Computed values

| crystal | space group | functional | result |
|---|---|---|---|
| BeLa2Sb2Te | P-6m2 | r2SCAN+rVV10 | average electron effective mass 0.56 m₀ |
| trigonal Zn3S2Se | P3m1 | GGA-PBE | a-axis lattice constant 3.915 Å; c-axis lattice parameter 19.23 Å; crystal density 4.414 g/cc; average nearest-neighbor distance 2.381 Å |